First-principles data

| crystal | case | method | remark | result |
|---|---|---|---|---|
| Ru (0001), bare | reaction SiMe2(NMe2)2 → SiMe2(NMe2)* + NMe2* (SiMe2(NMe2)2 = bis(dimethylamino)dimethylsilane), 10 Pa gas pressure, 1.01 nm² cell | transition-state theory on rev-vdW-DF2//r²SCAN+rVV10 | this method missed its lab check on sticking probabilities; the product can fall back, so it assumes a further step that takes 1 s; with estimated vibrations | log10 of the net rate per site in s⁻¹ at 150 °C, ignoring competing reactions 3.3; log10 of the net rate per site in s⁻¹ at 250 °C, ignoring competing reactions 1.4; log10 of the net rate per site in s⁻¹ at 350 °C, ignoring competing reactions -1.6; log10 of the net rate per site in s⁻¹ at 450 °C, ignoring competing reactions -3.8 |
| amorphous SiO2 with 4.1×10¹⁴ OH/cm² | reaction O-H* + RuO4 → O-RuO3(OH)*, 10 Pa gas pressure, 1.45 nm² cell | transition-state theory on HSE06-D3(BJ)//r²SCAN+rVV10 | r2SCAN+rVV10 missed its lab check on sticking probabilities; its electronic state is in doubt; one patch of a glass that a learned potential made; the product can fall back, so it assumes a further step that takes 1 s; the slab has a lower form | log10 of the net rate per site in s⁻¹ at 150 °C, ignoring competing reactions -20.7; log10 of the net rate per site in s⁻¹ at 250 °C, ignoring competing reactions -19.1; log10 of the net rate per site in s⁻¹ at 350 °C, ignoring competing reactions -17.9; log10 of the net rate per site in s⁻¹ at 450 °C, ignoring competing reactions -17.1 |
| dimerized Si(100)-(2×1) surface saturated with one H atom per dimer atom | reaction RuO4 → RuO3* + O* (with further changes of bonds, opening one of the surface's Si-Si bonds, with one of its O inserted into a bond of the surface), 10 Pa gas pressure, 1.18 nm² cell | transition-state theory on rev-vdW-DF2//r²SCAN+rVV10 | this method missed its lab check on sticking probabilities; a higher saddle may lie on the way; a lower, reacted state exists; a spin crossing wasn't calculated; a structure isn't fully relaxed; an electron probably moves on adsorption; an unconfirmed saddle; other bonds change too; the path was followed in a higher electronic state; with estimated vibrations | log10 of the net rate per site in s⁻¹ at 150 °C, ignoring competing reactions 4.3; log10 of the net rate per site in s⁻¹ at 250 °C, ignoring competing reactions 4.3; log10 of the net rate per site in s⁻¹ at 350 °C, ignoring competing reactions 4.2; log10 of the net rate per site in s⁻¹ at 450 °C, ignoring competing reactions 4.2 |
| amorphous HfO2 with 6.7 OH per nm² | reaction O-H* + Ru(PhEt)(Et-chd) → O-Ru(Et-chd)(PhEt·H)* (Ru(PhEt)(Et-chd) = (1-ethyl-1,4-cyclohexadiene)(ethylbenzene)ruthenium), 1.19 nm² cell, gas at 10 Pa | transition-state theory on r²SCAN+rVV10 | this method missed its lab check on sticking probabilities; a lower path may exist; crowded by its periodic images; one patch of a glass that a learned potential made; the product can fall back, so it assumes a further step that takes 1 s; with estimated vibrations | log10 of the net rate per site in s⁻¹ at 150 °C, ignoring competing reactions -13.2; log10 of the net rate per site in s⁻¹ at 250 °C, ignoring competing reactions -13.3; log10 of the net rate per site in s⁻¹ at 350 °C, ignoring competing reactions -13.8; log10 of the net rate per site in s⁻¹ at 450 °C, ignoring competing reactions -14.2 |
| bare TiN(100) | reaction [C6H4N3]* + Ru(EtCp)2 → EtCp* + [C6H4N3]Ru(EtCp)* (Ru(EtCp)2 = bis(ethylcyclopentadienyl)ruthenium) at a full inhibitor layer of benzotriazole (bound by benzotriazole → C6H4N3* + ½ H2; 5.0 per nm²), less one molecule per cell,, 1.78 nm² cell, gas at 10 Pa | transition-state theory on optB88-vdW//r²SCAN+rVV10 | not checked against measurements; from a constrained structure, not a true saddle; the final products' energy is unknown; with estimated vibrations | log10 of the net rate per site in s⁻¹ at 150 °C, ignoring competing reactions -102.4; log10 of the net rate per site in s⁻¹ at 250 °C, ignoring competing reactions -83.0; log10 of the net rate per site in s⁻¹ at 350 °C, ignoring competing reactions -69.8 |
| amorphous Al2O3 with 7.2 OH per nm² | reaction O-H* + Hf(OiPr)4 → O-Hf(OiPr)3* + iPrOH (Hf(OiPr)4 = tetraisopropoxohafnium), 2.22 nm² cell, gas at 10 Pa | transition-state theory on ωB97M-V//r²SCAN+rVV10 | r2SCAN+rVV10 missed its lab check on sticking probabilities; a higher saddle may lie on the way; an upper limit; includes a surface proton's move; no saddle was found; one patch of a glass that a learned potential made; the slab has a lower form | log10 of the net rate per site in s⁻¹ at 150 °C, ignoring competing reactions 4.1; log10 of the net rate per site in s⁻¹ at 250 °C, ignoring competing reactions 4.1; log10 of the net rate per site in s⁻¹ at 350 °C, ignoring competing reactions 4.0; log10 of the net rate per site in s⁻¹ at 450 °C, ignoring competing reactions 4.0 |
| a-Si3N4 with 4.3 NH2/nm² and 4.3 NH/nm² | reaction APTES → C9H22NO3Si* + H* (by N-H scission, opening one of the surface's Si-N bonds; APTES = (3-aminopropyl)triethoxysilane), 10 Pa gas pressure, 1.16 nm² cell | transition-state theory on rev-vdW-DF2//r²SCAN+rVV10 | this method missed its lab check on sticking probabilities; crowded by its periodic images; its edge-sharing tetrahedra may be unusually reactive; one patch of a glass that a learned potential made; the product can fall back, so it assumes a further step that takes 1 s; the slab has a lower form | log10 of the net rate per site in s⁻¹ at 150 °C, ignoring competing reactions -4.1; log10 of the net rate per site in s⁻¹ at 250 °C, ignoring competing reactions -6.3; log10 of the net rate per site in s⁻¹ at 350 °C, ignoring competing reactions -7.8; log10 of the net rate per site in s⁻¹ at 450 °C, ignoring competing reactions -8.9 |
| W (110), bare | reaction Hf(NMe2)4 → C8H23HfN4* + H* (by C-H scission; Hf(NMe2)4 = tetrakis(dimethylamido)hafnium) at a full inhibitor layer of hexanethiol (bound by HexSH → C6H13S* + ½ H2; 6.1 per nm²), 10 Pa gas pressure, 1.48 nm² cell | transition-state theory on rev-vdW-DF2//r²SCAN+rVV10 | not checked against measurements; from a constrained structure, not a true saddle; the final products' energy is unknown; the inhibitors move aside, over an unknown barrier; with estimated vibrations | log10 of the net rate per site in s⁻¹ at 150 °C, ignoring competing reactions -133.3; log10 of the net rate per site in s⁻¹ at 250 °C, ignoring competing reactions -109.1; log10 of the net rate per site in s⁻¹ at 350 °C, ignoring competing reactions -92.7 |
| bare Cu(111) | reaction [C5H4N]* + Hf(OtBu)4 → OtBu* + [C5H4N]Hf(OtBu)3* (Hf(OtBu)4 = tetrakis(tert-butoxo)hafnium) at a full inhibitor layer of pyridine (bound by pyridine → C5H4N* + ½ H2; 4.7 per nm²), less one molecule per cell,, 1.48 nm² cell, gas at 10 Pa | transition-state theory on r²SCAN+rVV10 | not checked against measurements; a surface atom is drawn up, over an unknown barrier; from a constrained structure, not a true saddle; the final products' energy is unknown; with estimated vibrations | log10 of the net rate per site in s⁻¹ at 150 °C, ignoring competing reactions -32.2; log10 of the net rate per site in s⁻¹ at 250 °C, ignoring competing reactions -26.9; log10 of the net rate per site in s⁻¹ at 350 °C, ignoring competing reactions -23.2 |